Formula	Symmetry	Case	Method	Remark	Result
MgSn3N4	No. 221	-	HSE06	without LO-TO splitting	highest Γ-point phonon frequency 441 cm-1
CH6BF4N3	No. 160	-	LDA	-	CBM effective mass 0.85 m_0
Ti8CoZn3	No. 123	-	PBEsol	-	calculated band gap Eg 0.0 eV
CaCu2Sn2	No. 129	-	r²SCAN	-	cell volume per atom 21 Å3/atom
YbSb2O4I	P4/mmm	-	SCAN	doubtful: it includes the strain energy of another functional's geometry	ΔEf -1.9 eV/atom
Pt3Co3Ni4	P3m1	-	EAM (force field)	-	VRH shear modulus G 58.73 GPa; modulus of elasticity (Hill average) 159.4 GPa; stiffness matrix element C11 263.0 GPa; stiffness matrix element C12 165.1 GPa; stiffness matrix element C13 132.7 GPa; stiffness matrix element C33 288.6 GPa
Sn4ZnSe2Te3	No. 160	-	AM05	doubtful: it includes the strain energy of another functional's geometry	ΔEf -0.3 eV/atom
CClN	Pmmn	at 1.5 GPa	rVV10	-	CBM effective mass 0.81 m_0
ordered Zr0.5Ti0.5O2	No. 47	-1.2% strain applied along the [010] axis	LDA	doubtful	CBM effective mass 0.90 m_0
Cs2GeCl5Br	No. 107	-	PBEsol	-	cell volume per atom 30 Å3/atom
Ti5Al11	No. 99	+3.6% strain applied along the [110] axis	WC	-	electronic DOS in a window of about ±0.4 eV centered on the Fermi energy 0.497 states/eV per atom
C6H4F8N2O6	No. 2	under 1 GPa pressure	LDA	-	calculated Eg^dir 4.182 eV